[HISS] an N dangling bond (backed by two Ga and one Al) with added F near the interface of Si3N4 on the polar faces of Al0.25Ga0.75N, 1.1 Å into the Al0.25Ga0.75N from interface 2, the N face, (000-1), of Al0.25Ga0.75N against Si3N4 (remark: one site in one model; a metastable level in HSE06; a lower structure may be missing; the carrier is trapped on other atoms nearby; the same calculation in HSE06 missed its lab check): (+1/0) charge transition level above the VBM of Al0.25Ga0.75N = 1.67 eV
[HISS] interface-adjacent H interstitial in the Al2O3/Al0.25Ga0.75N(0001) heterostructure, N-face (000-1) Al0.25Ga0.75N/amorphous Al2O3 interface 2, 4.6 Å on the a-Al2O3 side, bonded to 1 O in charge state +1, to 1 Al in charge state -1 (remark: one site in one model; its depth differs with its charge; the same calculation in HSE06 missed its lab check): (+1/-1) charge transition level above the VBM of Al0.25Ga0.75N = 3.66 eV
[TASK] Se atom taking the place of an N dangling-bond atom backed by two Ga and one Al, near the interface of SiO2 deposited on polar-face Al0.25Ga0.75N, SiO2/Al0.25Ga0.75N interface 2, nitrogen-polar (000-1) orientation of the Al0.25Ga0.75N, 1.1 Å into the Al0.25Ga0.75N (remark: one site in one model; one charge is only metastable; its depth differs with its charge; the same calculation in HSE06 missed its lab check): (+2/+1) charge transition level above the VBM of Al0.25Ga0.75N = -0.74 eV